First-principles data

According to PBEsol ΔSCF on r2SCAN geometries, an added O atom (bonded to 4 Ta at 2.02 to 2.12 Å; 3.4 Å into the electrode from the electrode's outer plane) at interstitial O (3.4 Å into the electrode from the electrode's outer plane) in a stack of TaN(001)/monoclinic HfO₂(001)/TaN(001) (remark: atoms' shifts narrowly missed their lab check; one small model of the interface; the stack has a lower, rebuilt form; includes a wider rearrangement of the stack; the shift's zero is unsure by a few tenths of an eV; includes this model's interface dipole) has a core-level O 1s binding-energy shift (relative to the mean line 3 to 5.5 Å from the metal in the monoclinic HfO2(001) without the defect) of -0.13 eV, an initial-state part of the O 1s shift (relative to the mean line 3 to 5.5 Å from the metal in the monoclinic HfO2(001) without the defect) of 0.23 eV and a final-state (screening) part of the O 1s shift (relative to the mean line 3 to 5.5 Å from the metal in the monoclinic HfO2(001) without the defect) of -0.36 eV.